DFT results

| Compound | Symmetry | Method | Result |
|---|---|---|---|
| UScLi4O6 | C2 | r2SCAN+U | electron effective mass for density of states calculations 18 m₀; effective conduction band density of states (300 K) 1.9e+21 cm^-3; energy difference from the first conduction band to the next with the same spin 0.01 eV; spin splitting between the conduction band edges 0.10 eV; valence-band density-of-states effective mass 19 m₀; valence-band effective DOS at room temperature 2e+21 cm^-3 |
| Cr2InK3Cl9 | P-3m1 | r2SCAN+U+rVV10 | indium electric field gradient (Vzz) -1.06 ×10²¹ V/m²; quadrupole asymmetry parameter for indium 0.00; unsigned quadrupole coupling constant (QCC) of In 19.7 MHz; frequency of the uppermost In NQR line 3.29 MHz; chromium electric field gradient (Vzz) 0.00 ×10²¹ V/m² |